formula & space group & case & functional & (-/+) level relative to the valence band maximum [eV] & (-/+) level's depth below the conduction band minimum [eV] \\
\hline
CsNa8B21O36 & I-4 & H interstitial (H(i)) & r2SCAN with HSE06 band edges & 3.87 & 2.69 \\